{"compound": "MoHf₃C₄", "space_group": "I4/mmm", "method": "PBEsol", "remark": "without LO-TO splitting", "highest-frequency Γ mode without LO–TO splitting [cm⁻¹]": 655}
{"compound": "Fr4CdP2", "space_group": "R-3m", "method": "PET-MAD-S 1.6 (machine-learned potential)", "remark": "without LO-TO splitting", "highest-frequency Γ mode without LO–TO splitting [cm⁻¹]": 340}
{"compound": "Ru₇W₆", "space_group": "R-3m", "method": "PBEsol", "remark": "without LO-TO splitting", "highest-frequency Γ mode without LO–TO splitting [cm⁻¹]": 329}
{"compound": "TaSi₆C₃Ge₄", "space_group": "R3m", "method": "PET-MAD-S 1.6 (machine-learned potential)", "remark": "without LO-TO splitting", "highest-frequency Γ mode without LO–TO splitting [cm⁻¹]": 807}
{"compound": "Cu₂Au₂La", "space_group": "I4/mmm", "method": "HSE06", "remark": "without LO-TO splitting", "highest-frequency Γ mode without LO–TO splitting [cm⁻¹]": 164}
{"compound": "AlFe₂Ti", "space_group": "P4/mmm", "method": "PET-OMat-S (machine-learned potential)", "remark": "without LO-TO splitting", "highest-frequency Γ mode without LO–TO splitting [cm⁻¹]": 345}
{"compound": "V4AuAlB2", "space_group": "P-6m2", "method": "HSE06", "remark": "without LO-TO splitting", "highest-frequency Γ mode without LO–TO splitting [cm⁻¹]": 708}
{"compound": "Cd₂Ag₂ScLaAs₄", "space_group": "P3m1", "method": "PET-OMAD-S (machine-learned potential)", "remark": "without LO-TO splitting", "highest-frequency Γ mode without LO–TO splitting [cm⁻¹]": 211}
{"compound": "Mo₂S₂SeTe", "space_group": "P3m1", "system": "-1% biaxial strain in the (0001) plane", "method": "r2SCAN+D3(BJ)", "remark": "without LO-TO splitting", "highest-frequency Γ mode without LO–TO splitting [cm⁻¹]": 439}
{"compound": "K₄F₃Br", "space_group": "Pmmm", "method": "vdW-DF-cx", "remark": "without LO-TO splitting", "highest-frequency Γ mode without LO–TO splitting [cm⁻¹]": 240}
{"compound": "Ta2CrMo", "space_group": "P4/mmm", "method": "MACE-MPA-0 (machine-learned potential)", "remark": "without LO-TO splitting", "highest-frequency Γ mode without LO–TO splitting [cm⁻¹]": 249}
{"compound": "AlGa₃Zr₄", "space_group": "Pmm2", "method": "PBEsol", "remark": "without LO-TO splitting", "highest-frequency Γ mode without LO–TO splitting [cm⁻¹]": 364}